Simulation summary

## gallium zinc oxide (amorphous, 5 Ga per 1 Zn), hydroxyl's O at interstitial H (charge +1)
r2SCAN with half a core hole results
remark: such values missed their lab check; a learned potential made the glass; some sites include a lasting rearrangement of the glass
per-atom defect-induced shift of the O K-edge onset, averaged over the 24 O sites coordinated by 2 Ga: 1.96 eV
chemical shift of the O K-edge NEXAFS onset from the same atom's defect-free value, mean across the 3 sites with 2 Ga and 1 Zn in the first coordination shell: 1.75 eV
chemical shift of the O K-edge NEXAFS onset from the same atom's defect-free value, mean across the 4 sites with 1 Ga and 1 Zn in the first coordination shell: 1.73 eV
first-moment (centroid) shift ΔE of the O K-edge absorption versus the same atom in the defect-free host, mean for 33 sites: 1.38 eV
shift in the center of gravity of the O K-edge absorption spectrum relative to the same atom in the defect-free structure, lowest value among 33 sites: 0.79 eV
maximum signed shift among 33 sites of the O K-edge NEXAFS centroid from that of the same atom in the defect-free cell: 2.18 eV

## low-density a-InGaZnO4 model with ρ = 4.75 g·cm⁻³, O atom (of a hydroxyl; neighbours Ga at 1.94 Å (which has 4 O), Zn at 2.19 Å (4 O), Zn at 2.21 Å (4 O); H at 0.989 Å; 0.99 Å from the defect) at interstitial H (charge +1; as a hydroxyl; nearest metals Ga at 2.4 Å, Ga at 2.6 Å, Zn at 2.7 Å, Zn at 2.9 Å and In at 3.2 Å)
r2SCAN with a full core hole results
remark: such values missed their lab check; a learned potential made the glass
O K-edge XANES onset shift (same atom, with defect minus without): 2.13 eV
shift of the intensity-weighted mean energy of the O K-edge absorption vs. the same atom with the defect absent: 0.73 eV

## indium gallium oxide (amorphous, 2 In per 1 Ga), O atom (of those within 4 Å) whose 1s level changes most at an O vacancy (charge +2)
LAK with a full core hole on r2SCAN geometries results
remark: such values missed their lab check; a learned potential made the glass; some sites aren't minima in HSE06; some sites include a lasting rearrangement of the glass
mean shift of the O K-edge absorption onset relative to the same atom in the defect-free structure (35 sites): -0.15 eV
O K-edge absorption onset shift relative to the same atom without the defect, minimum over 35 sites: -1.04 eV
highest value over 35 sites of the oxygen K-edge X-ray absorption onset shift, referenced to the same atom without the defect: 0.69 eV
O K-edge onset shift std. dev. (1σ, 35 sites): 0.46 eV
chemical shift of the O K-edge NEXAFS onset from the same atom's defect-free value, mean across the 11 sites with 2 In and 1 Ga in the first coordination shell: -0.30 eV
chemical shift of the O K-edge NEXAFS onset from the same atom's defect-free value, mean across the 7 sites with 2 In and 2 Ga in the first coordination shell: -0.09 eV

## amorphous 3:2:1 indium-gallium-zinc oxide, O atom (neighbours Ga at 1.89 Å (which has 4 O), In at 2.22 Å (6 O), Zn at 2.25 Å (5 O), In at 2.46 Å (6 O), In at 2.54 Å (4 O); 3.01 Å from the defect) at an O vacancy (charge 0; the missing O was bonded to 1 In, 1 Ga and 1 Zn; nearest metals In at 1.8 Å, Ga at 2.5 Å, Zn at 2.6 Å, Zn at 2.7 Å and In at 3.3 Å)
r2SCAN with half a core hole results
remark: such values missed their lab check; a learned potential made the glass; it may ionize in a larger cell
O K-edge XANES onset shift (same atom, with defect minus without): -0.63 eV
shift of the intensity-weighted mean energy of the O K-edge absorption vs. the same atom with the defect absent: -0.13 eV